First-principles data

formula; system; theory; remark; result
CO loss from Ir(CH2CHCH2)(CO)3* to give Ir(CH2CHCH2)(CO)2* and CO* on Ir(211) with a pre-existing adlayer of 7.7 CO per nm²; surface cell area 1.82 nm²; RPBE//rev-vdW-DF2; "an adsorbed state may be short-lived; it may split as it lands; the reactant is unbound in this method, so this means little"; forward barrier Ea,fwd, referenced to the adsorbed reactant 0.05 eV
loss of the cyclo-CCHCHCHCH ligand from Mo(cyclo-CCHCHCHCH)(CO)2(NO)* to the Mo(321) surface, leaving Mo(CO)2(NO)*; -; optB88-vdW//rev-vdW-DF2; "the same calculation in rev-vdW-DF2 missed its lab check; an adsorbate's ring lies on the surface, and has nearly left its metal"; forward barrier Ea,fwd, referenced to the adsorbed reactant 1.23 eV
H2O* → OH* + H* on Ru(10-15) with 0.6 p-cymene molecules per nm² preadsorbed; 1.69 nm² cell, cymene: p-cymene; r²SCAN+rVV10//rev-vdW-DF2; "the same calculation in rev-vdW-DF2 missed its lab check on clean surfaces' barriers; the search may have missed a lower arrangement of the layer"; "forward barrier Ea,fwd, referenced to the adsorbed reactant 0.71 eV; activation barrier for the back reaction starting from separately adsorbed products 1.71 eV"
fragmentation of surface-bound Rh(acac)(CO)2 into Rh(CO)2 and acac adsorbates on rhodium (100); acac: acetylacetonate; optB88-vdW//rev-vdW-DF2; the same calculation in rev-vdW-DF2 missed its lab check; "forward barrier Ea,fwd, referenced to the adsorbed reactant 0.96 eV; transition-state energy relative to the gas-phase reactant -3.04 eV"